Computed values

compound & system & method & remark & result \\
\hline
otherwise hydrogen-covered (110) surface of silicon & reaction SnH3* + H* → SnH2* + H2(g) (elimination from an adsorbed fragment; the group's H leaves with the other site's H) at two bonded surface atoms (Si-SnH3 and Si-H), periodic cell with a 1.25 nm² cross section & r2SCAN+rVV10 & - & outward dipole moment of the cell at the transition state relative to the unreacted surface 0.20 e Å; Hirshfeld partial charge of the reacting Si at the TS -0.06 e; Hirshfeld partial charge of the reacting Sn at the TS 0.39 e \\
H-terminated Si₀.₅Ge₀.₅(100)-(2×1) with one H per dimer atom & etch step H2O2(g) → H2O (near the surface, with no covalent bond to it) + O (on a further Ge and its neighbour Ge), with the surface's Ge-Ge and Ge-Ge parted (the first reaction of H2O2 near the Ge-Ge back bond of (*Ge)(*Si)(*SiH)GeH), near the site: one Ge that starts bonded to Si at 2.38, Ge at 2.44, Ge at 2.44 and Ge at 2.46 Å, 1.22 nm² cell & r2SCAN+rVV10 & one random arrangement of the alloy & outward dipole moment of the cell at the TS relative to the unreacted surface -0.14 e Å; Hirshfeld charge of the reacting Ge in the TS 0.05 e; change in surface-normal dipole per cell with products adsorbed vs. the pre-reaction surface (outward positive) -0.32 e Å \\